Simulation summary

crystal & case & functional & remark & quadrupole coupling eQVzz/h of ⁹¹Zr [MHz] & field-gradient asymmetry η & net spin on the atom (in its Voronoi cell) [electrons] & net s spin on the atom (in its PAW sphere) [electrons] & net p spin on the atom (in its PAW sphere) [electrons] & net d spin on the atom (in its PAW sphere) [electrons] \\
\hline
baddeleyite (ZrO2) & O–Ta complex (O_i–Ta_Zr), charge 0, spin 1/2, about C1 symmetry, nucleus: Zr with 8 O at 2.05 to 2.39 Å, 2.19 Å from the atom with the most spin & HSE06 & this charge is never the stable one & 21.5 & 0.61 & -0.015 & -0.003 & -0.001 & -0.011 \\